DFT results

| crystal | space group | functional | result |
|---|---|---|---|
| Sc4Co | I4/m | r2SCAN | cell volume per atom 21.2 Å³ per atom |
| SrHgAs2O7 | P-1 | r2SCAN | As–O nearest-neighbor distance 1.66 Å; Hg–O nearest-neighbor distance 2.28 Å; Sr–O nearest-neighbor distance 2.52 Å |
| Ba5Au4In | P4/mmm | r2SCAN | mean atoms-in-molecules (AIM) charge on Ba 1.21 e; mean atoms-in-molecules (AIM) charge on Au -1.23 e; mean atoms-in-molecules (AIM) charge on In -1.10 e |
| BaAgAu2Sn | I-4m2 | r2SCAN | L* (CIELAB colour) 83; a* value -2; CIELAB yellow-blue coordinate b* 12; C*ab 12 |
| Mg2Ta2VO8 | C2/c | r²SCAN+U shifted to the HSE06 gap | theoretical onset energy in excess of the band gap Eg 0.10 eV; photon energy hν at the 10 per micron onset of direct absorption 2.96 eV; optical absorption coefficient for vertical transitions at a wavelength of 589 nm 0.00 per μm; photovoltaic efficiency limit of a 0.5 μm film from direct optical transitions 9.5 % |
| CaYAgTe3 | C2/m | r²SCAN+rVV10 | yttrium electric field gradient (Vzz) 1.85 ×10²¹ V/m²; electric field gradient asymmetry η at the yttrium nucleus 0.40 |
| MgIrIn2 | Cmcm | r2SCAN | width of the photon-energy range with hyperbolic dispersion 0.00 eV; average interband contribution to Im(ε) in the 800–2500 nm range 33 |
| Tl2SrPu3O12 | C2/m | r²SCAN shifted to the HSE06 gap | theoretical onset energy in excess of the band gap Eg 0.02 eV; photon energy hν at the 10 per micron onset of direct absorption 2.58 eV; optical absorption coefficient for vertical transitions at a wavelength of 589 nm 0.00 per μm; photovoltaic efficiency limit of a 0.5 μm film from direct optical transitions 11.2 % |